Computed values

Ba₂ZnAl (space group Imm2) was studied in r²SCAN, where its cell volume per atom equals 32.7 Å^3/atom.